gas-phase dissociative electron attachment e⁻ + In(NMe2)2 → In(NMe2) + NMe2⁻ / PBE0-D3(BJ)//ωB97X-D3(BJ) (remark: not checked against measurements) / thermochemical onset at 0 K 0.19 eV
electron-impact fragmentation of ICN gas into the anion CI⁻ and the atomic cation N⁺, parent molecule: cyanogen iodide / PBE0-D3(BJ)//ωB97X-D3(BJ) (remark: not checked against measurements) / thermochemical onset at 0 K 21.11 eV
gas-phase ion-pair formation e⁻ + GaMe2(OiPr) → GaMe2⁺ + OiPr⁻ + e⁻ / CCSD(T)//ωB97X-D3(BJ) (remark: not checked against measurements) / thermochemical onset at 0 K 8.44 eV
gas-phase ion-pair formation e⁻ + W(iPr)F5 → W(iPr)F4⁺ + F⁻ + e⁻ / ωB97M-V//ωB97X-D3(BJ) (remark: not checked against measurements) / thermochemical onset at 0 K 8.98 eV